crystal & symmetry & method & result \\
\hline
TlSrNbS$_4$ & P2$_1$/m & r2SCAN & electronic band gap at the r2SCAN level without SOC 2.39 eV \\
SrY$_2$Ge$_2$ & P4/mbm & r2SCAN & average atomic basin volume of yttrium from Bader analysis 22.0 Å³; average atomic basin volume of strontium from Bader analysis 19.9 Å³; average atomic basin volume of germanium from Bader analysis 33.4 Å³ \\
HfNb$_2$Au & P4mm & r2SCAN & interband imaginary permittivity ε″ at 0.5 eV 112; interband imaginary permittivity ε″ at 0.75 eV 72; interband imaginary permittivity ε″ at 1 eV 45; interband imaginary permittivity ε″ at 1.25 eV 34; interband imaginary permittivity ε″ at 1.5 eV 28; interband imaginary permittivity ε″ at 2 eV 22 \\
C11H11CdN3O8 & P-1 & r2SCAN+rVV10 & ratio of bulk to shear moduli (K/G) 2.76; longitudinal speed of sound 3.72 km/s; transverse wave speed c$_T$ 1.84 km/s; average elastic wave velocity v$_m$ 2.06 km/s; T$_D$ 289 K; lower limit of lattice thermal conductivity 0.91 W/(m K) \\
Pd6Au5In & Cmmm & r2SCAN & average interband contribution to Im(ε) in the 800–2500 nm range 26 \\
TlAgNpCl$_6$ & P$\bar{3}$1c & r2SCAN+U & first-neighbor distance r(Np–Cl) 2.63 Å; first-neighbor distance r(Ag–Cl) 2.76 Å; first-neighbor distance r(Tl–Cl) 3.19 Å \\
Ti12CoAl3 & P4/mmm & r2SCAN & d(log moment)/d(log volume) 6.39; incompressibility K 115 GPa \\
Y$_2$OSe$_2$ & Pnma & HSE06 & calculated min. direct gap 2.66 eV; calculated E$_g$ (with SOC) 2.60 eV \\
Y4Ga2O9 & P21/c & r2SCAN shifted to the HSE06 gap & 589 nm refractive index along an indicatrix axis inclined at 23° to a 1.86; n at 589 nm along the indicatrix axis 41° from the crystallographic c axis 1.88; refractive index at 589 nm for light polarized along b 1.89 \\
Sc$_3$ZrN$_3$ & I$\bar{4}$3m & r2SCAN & spectral reflectance R(λ) at 450 nm 29 %; spectral reflectance R(λ) at 550 nm 33 %; spectral reflectance R(λ) at 633 nm 41 %; spectral reflectance R(λ) at 650 nm 41 % \\
ScFeNiSi$_2$ & I$\bar{4}$m2 & r2SCAN & interband imaginary permittivity ε″ at 3 eV 11; interband imaginary permittivity ε″ at 5 eV 8.4 \\
monoclinic Na$_2$K$_3$RbCl$_6$ & C2/m, monoclinic & r2SCAN+rVV10 & average atomic basin volume of rubidium from Bader analysis 26.2 Å³; average atomic basin volume of potassium from Bader analysis 21.1 Å³; average atomic basin volume of sodium from Bader analysis 10.1 Å³; average atomic basin volume of chlorine from Bader analysis 38.2 Å³ \\